First-principles data

Crystal & Symmetry & Functional & Result \\
\hline
AgSb3S5 & C2/m & r2SCAN & average Bader volume of Ag 19.8 Å3; average Bader volume of Sb 21.2 Å3; average Bader volume of S 25.9 Å3 \\
SrAuSn2 & Cmcm & r2SCAN & σ_abs/V for a small spherical nanoparticle in water at λ = 400–700 nm 17 μm²/μm³; σ_abs/V for a small spherical nanoparticle in water at λ = 700–1350 nm 7.2 μm²/μm³ \\
K2CuCrSe4 & Fddd & r2SCAN+rVV10 & average Bader volume of K 21.4 Å3; average Bader volume of Cu 14.4 Å3; average Bader volume of Cr 11.2 Å3; average Bader volume of Se 35.4 Å3 \\
Au8Al2Ge & C2/m & r2SCAN & magnitude of the Ge quadrupole coupling constant 35.0 MHz; highest ν_NQR(Ge) 5.81 MHz \\
Ti2NbRh5 & Pbam & r2SCAN & unscreened free-carrier plasma energy ħω_p 2.90 eV; lowest bare plasma energy over all polarisations 2.60 eV; lowest plasmon energy 10.98 eV; percentage of solar radiation absorbed by an opaque slab 40 %; visible light transmittance of a 10 nm film 14 %; width of the energy range where the principal components of Re ε differ in sign 0.00 eV \\
Cs3Ag2AcF9 & P-3m1 & r2SCAN & saturation magnetization 0.038 T; spin polarisation P(E_F) -100 % \\
MgV4O8 & C2 & r2SCAN+U & average Bader volume of Mg 5.4 Å3; average Bader volume of V 7.4 Å3; average Bader volume of O 13.8 Å3 \\
Rb2NpCl8 & P-1 & r2SCAN+rVV10 & enthalpy of formation -1.92 eV/atom \\
YCrGeO5 & Pbam & r2SCAN+U & minimum Ge–O interatomic distance 1.75 Å; minimum Cr–O interatomic distance 1.96 Å; minimum Y–O interatomic distance 2.28 Å \\
VCr3Mn2 & Cm & r2SCAN & magnetic moment 0.00 μB/atom \\
K3GaSe3 & C2/m & r2SCAN+rVV10 & electron effective mass m* 0.31 m₀ \\
Mg2Pd9Zn & P4/mmm & r2SCAN & σ_abs/V for a small spherical nanoparticle in water at λ = 400–700 nm 17 μm²/μm³; σ_abs/V for a small spherical nanoparticle in water at λ = 700–1350 nm 5.1 μm²/μm³ \\
SrNiIO6 & C2 & r2SCAN & energy above the ground-state hull 0.0 meV/atom; cohesive energy per atom 4.07 eV/atom; theoretical density 5.07 g/cm³; ΔH_f (incl. SOC) -1.306 eV/atom \\
Zr5Al3S & P63/mcm & r2SCAN & V/N 19.8 Å³ per atom \\
ScZrGa4 & Imm2 & r2SCAN & Sc-site V_zz -1.49 ×10²¹ V/m²; asymmetry parameter η of the Sc EFG tensor 0.20; magnitude of the Sc quadrupole coupling constant 7.92 MHz; highest ν_NQR(Sc) 1.69 MHz; Zr-site V_zz -3.84 ×10²¹ V/m²; asymmetry parameter η of the Zr EFG tensor 0.35 \\
Tl2Ag2ZrS4 & C2/m & HSE06 & theoretical minimum vertical gap between the valence and conduction bands 1.52 eV; theoretical E_g^SOC 1.44 eV; theoretical smallest direct gap including spin–orbit coupling (SOC) 1.52 eV \\
Ag2Pb3Br8 & C2/m & r2SCAN+rVV10 & electron effective mass m* 0.55 m₀ \\
Ca3Au2In3 & P-62m & r2SCAN & unscreened plasma frequency 5.20 eV; rms electron group velocity at E_F 7.74 ×10⁵ m/s; ρλ 15.4 ×10⁻¹⁶ Ω m²; minimum unscreened plasma frequency 5.12 eV; highest plasma frequency ω_p in any direction 5.37 eV; figure of merit ρλ along the optimal transport axis 13.4 ×10⁻¹⁶ Ω m² \\
Fe5O2F8 & P2_1 & HSE06 & max. abs. magnetic moment per Fe atom (within atomic spheres) 3.90 Bohr magnetons; max. abs. magnetic moment per O atom (within atomic spheres) 0.20 Bohr magnetons \\
ScMgAu4 & C2/m & r2SCAN & elastic constant C46 -8.1 GPa \\
Mg3TiIr4 & P4/mmm & r2SCAN & interband ε_2 averaged over 800–2500 nm 18 \\
PbInSeI & R3m & r2SCAN+SOC & valence-band spin-splitting energy 0.00 meV; valence-band spin-splitting coefficient α 0.23 eV Å; spin-splitting energy ΔE (CB) 340 meV; conduction-band spin-splitting constant α 2.2 eV Å \\
Zr3Mn8Al & Cm & r2SCAN & elastic constant C11 156 GPa; elastic constant C12 25.1 GPa; elastic constant C13 27.3 GPa; elastic constant C22 171 GPa; elastic constant C23 18.2 GPa; elastic constant C33 171 GPa \\
Nb3Ni5Sb5 & C2 & r2SCAN & pressure derivative of the band gap 1.3 meV/GPa; theoretical slope of E_g versus the natural logarithm of volume -0.16 eV; theoretical a_V (lowest direct gap) 0.17 eV; bulk modulus under hydrostatic loading 123 GPa \\